Computed values

| Compound | Symmetry | Functional | Result |
|---|---|---|---|
| TaNbP2 | Pmm2 | PBEsol+DMFT | computed band gap 0.00 eV |
| Ba3AlO5 | I4/mcm | DFT-PBEsol | elastic constant C33 142.0 GPa; elastic constant C44 49.74 GPa; Poisson's ratio (Hill average) 0.291; longitudinal speed of sound in a polycrystal 4.697 km/s; transverse speed of sound in a polycrystal 2.550 km/s; elastic Debye temperature 333.4 K |